Calculated properties

Formula; Space group; System; Method; Remark; Result; measured
InCuHfSe3; Cmcm; -; r2SCAN; -; atomic volume 23.2 Å^3/atom; -
SrPtPdZn; R3m; -; BEEF-vdW; -; atomic volume 22.7 Å^3/atom; -
cubic Hf3N4; -; uniaxial strain ε = -3% along [110]; r2SCAN; doubtful; "direction-averaged optical dielectric constant 10.13; directionally averaged long-wavelength refractive index 3.183"; -
LaAu2Si2; Fmmm; -; LDA; -; D(E) averaged from about 0.4 eV below to about 0.4 eV above E_F 0.279 states/eV per atom; -
KBrF2; P63/mmc; -; PBEsol; -; stiffness matrix element C44 -1.15 GPa; -
Tl2AsPF8; C2; -; PBEsol; doubtful: two programs disagree under PBEsol; hole eff. mass (directional harmonic avg.) 8.133 m_e; -
TaPdGeSi; Pmn21; -; r2SCAN; -; "D(E) averaged from about 0.2 eV below to about 0.2 eV above E_F 0.520 states/eV per atom; Hill shear modulus 49.07 GPa; Young's modulus (Voigt–Reuss–Hill average) 133.2 GPa; Hill-averaged Poisson ratio 0.357; polycrystalline longitudinal elastic wave velocity v_l 4.689 km/s; v_t (polycrystal) 2.210 km/s"; -
In3Al2As5; R3m; -; r2SCAN; -; calculated smallest direct gap 0.721 eV; -
Cd4SeS3; P-43m; -; PBEsol; -; "mean κ_lat (T = 300 K) 9.951 W/mK; average lattice thermal conductivity of the isotopically pure crystal at 300 K 10.26 W/mK"; -
stibnite Sb2S3; Pnma; -; r2SCAN+D4; doubtful: it includes the strain energy of another functional's geometry; formation energy from the elements -0.37 eV per atom; formation enthalpy = -36 kcal/mol (298 K)
RhPdZnAl; P4mm; [110] axis strained by +3%, remaining dimensions unchanged; PBEsol; without LO-TO splitting; highest optical phonon frequency at Γ 316 cm⁻¹; -
TiRhPdCu; Pmmm; on the lattice of ZrRhPdCu; r2SCAN; -; "D(E) averaged from about 0.2 eV below to about 0.2 eV above E_F 0.314 states/eV per atom; mean Fermi speed 3.009 10⁵ m/s"; -
NaLiMg2B2N4; C222; -; PBEsol; -; "hole eff. mass (directional harmonic avg.) 1.299 m_e; largest normal-mode wavenumber at the simulation cell's Brillouin-zone center 1706 cm⁻¹; formation energy referenced to the I-4m2 phases of LiMgBN2 and NaMgBN2 -2.885 meV/atom"; -
CaZn2P2; P-3m1; +3% uniaxial strain along [11-20]; PET-MAD-S 1.6 (machine-learned potential); -; "strain-induced change in total energy 6.538 meV/atom; applied uniaxial stress (σ > 0 for tension) 3.615 GPa"; -
ZrVAg; P4/nmm; at a pressure of 2.5 GPa; HSE06; -; calculated energy gap 0.00 eV; -
Ca3SeTe2; P-3m1; -; MS0; -; atomic volume 30.8 Å^3/atom; -
Li4BaBi2; R-3m; -; PBEsol; -; "hole eff. mass (directional harmonic avg.) 0.201 m_e; Hill shear modulus 21.50 GPa; Young's modulus (Voigt–Reuss–Hill average) 51.36 GPa; stiffness matrix element C11 66.10 GPa; stiffness matrix element C12 11.53 GPa"; -
rocksalt CdS; Fm-3m; under biaxial strain of +1% in the (110) plane; rVV10; -; lowest zone-centre optic mode frequency (negative when imaginary) 103.2 cm⁻¹; -
LiHg2AlSe4; I-4; (110) in-plane biaxial strain of +3%, no out-of-plane cell relaxation; LC-ωPBE+SOC; -; calculated energy gap 5.87 eV; -
palmierite-type Sr3V2O8; -; under biaxial strain of -1.5% in the (10-10) plane; r2SCAN; -; "strain-induced change in total energy 3.746 meV/atom; average in-plane stress (tensile positive) -2.914 GPa"; -
Ba2La2Ag2SeS5; Cm; -; r2SCAN; -; "calculated density 5.126 g cm⁻³; mean nearest-neighbour distance 2.838 Å; lattice parameter a 18.13 Å; b lattice parameter 4.244 Å; cell length c 8.745 Å; lattice parameter β (conventional cell) 104.0 °"; -
LuScGe2O7; C2; lattice fixed to that of LaScGe2O7; HSE06; -; calculated energy gap 5.49 eV; -
Pb4SiGe3; P3m1; -2.25% biaxial strain in the (10-10) plane, other dimensions held; r2SCAN; -; lowest zone-centre optic mode frequency (negative when imaginary) 21.27 cm⁻¹; -
Ba4SSe3; P4/mmm; -; GLLB-SC; doubtful; electron band mass 0.44 m_e; -